DFT results

When intact adsorbed CHF3 on bare (-111) surface of monoclinic HfO2 (0.76 nm⁻² coverage) is calculated with r2SCAN on r2SCAN+rVV10 geometries, the change in vacuum level on adsorption (after minus before) is -0.09 eV.